[r2SCAN] reduced-density amorphous InGaZnO4 (ρ = 4.75 g cm⁻³), O atom (bonded to 3 In; 3.05 Å from the defect) at an O vacancy (charge +2; the missing O was bonded to 3 In; nearest metals In at 2.2 Å, In at 2.3 Å, In at 2.6 Å, Ga at 3.3 Å and Zn at 3.7 Å) (remark: such values missed their lab check; a learned potential made the glass; includes a lasting rearrangement of the glass): nuclear quadrupole coupling constant C_Q of ¹⁷O = 5.54 MHz, asymmetry parameter of the nuclear quadrupole interaction = 0.07